Q: What does HSE06 give for the tetragonal (P42/nmc) phase of Hf0.5Zr0.5O2 with cation-site Al on 6.25% of cation sites and anion-site F on 3.12% of anion sites (0 GPa, Hf15Zr15Al2O62F2 quasirandom supercell, single configuration) (remark: not checked against measurements; the tetragonal cell is distorted, and is tetragonal only on average)?
A: The average ion-clamped dielectric constant ε∞ is 4.43.